Crystal; Space group; Method; Result
InRu2W; P4/mmm, No. 123; PET-OMat-S (machine-learned potential); "isotropic shear modulus μ (Hill approximation) 62.31 GPa; Hill-averaged Young's modulus 167.5 GPa; stiffness matrix element C11 287.3 GPa; stiffness matrix element C12 106.0 GPa; stiffness matrix element C13 163.2 GPa; stiffness matrix element C33 189.6 GPa"
GaBP2; P3m1; DFT (PBEsol); "isotropic shear modulus μ (Hill approximation) 72.04 GPa; Hill-averaged Young's modulus 177.4 GPa; stiffness matrix element C11 196.0 GPa; stiffness matrix element C12 66.41 GPa; stiffness matrix element C13 41.92 GPa; stiffness matrix element C33 307.1 GPa"
As3Ga2In5Sb4; R3m, No. 160; DFT (PBEsol); "isotropic shear modulus μ (Hill approximation) 23.51 GPa; Hill-averaged Young's modulus 60.79 GPa; stiffness matrix element C11 82.24 GPa; stiffness matrix element C12 33.34 GPa; stiffness matrix element C13 28.65 GPa; stiffness matrix element C33 94.63 GPa"
Ba2CaTe3; P-3m1, No. 164; SevenNet-l3i5 (machine-learned potential); "isotropic shear modulus μ (Hill approximation) 13.83 GPa; Hill-averaged Young's modulus 35.97 GPa; stiffness matrix element C11 50.34 GPa; stiffness matrix element C12 20.89 GPa; stiffness matrix element C13 22.09 GPa; stiffness matrix element C33 40.66 GPa"
KRbTiF4Cl2; Cm; SevenNet-0+D3(BJ) (machine-learned potential); "isotropic shear modulus μ (Hill approximation) 9.07 GPa; Hill-averaged Young's modulus 23.67 GPa; maximum phonon frequency at Γ (simulation cell) 580.2 1/cm; formation energy referenced to the C2/m phases of Rb2TiF4Cl2 and K2TiF4Cl2 2.360 meV/atom; Voigt-Reuss-Hill Poisson ratio ν_VRH 0.305; vL (polycrystal) 3.321 km s⁻¹"
GaHf3Rh6Zn2; Immm, No. 71; PET-MAD-S 1.6 (machine-learned potential); "isotropic shear modulus μ (Hill approximation) 72.03 GPa; Hill-averaged Young's modulus 193.3 GPa; maximum phonon frequency at Γ (simulation cell) 206.6 1/cm; formation energy referenced to the Fm-3m phases of HfRh2Zn and HfRh2Ga -2.541 meV/atom; Voigt-Reuss-Hill Poisson ratio ν_VRH 0.342; vL (polycrystal) 4.913 km s⁻¹"
CuGaHg2Se4; I-4, No. 82; GAM; "isotropic shear modulus μ (Hill approximation) 18.01 GPa; Hill-averaged Young's modulus 46.81 GPa; stiffness matrix element C11 54.54 GPa; stiffness matrix element C12 31.61 GPa; stiffness matrix element C13 31.48 GPa; stiffness matrix element C33 52.20 GPa"
BiLaO6Ra2; C2/m, No. 12; DFT (r2SCAN); "isotropic shear modulus μ (Hill approximation) 38.72 GPa; Hill-averaged Young's modulus 104.3 GPa; Voigt-Reuss-Hill Poisson ratio ν_VRH 0.347; vL (polycrystal) 4.422 km s⁻¹; transverse wave speed cT in a polycrystalline solid 2.140 km s⁻¹"